Calculated properties

[r2SCAN meta-GGA] CsLuC2O6 (C2/c), +2% uniaxial strain along [100]: CBM effective mass = 1.05 m₀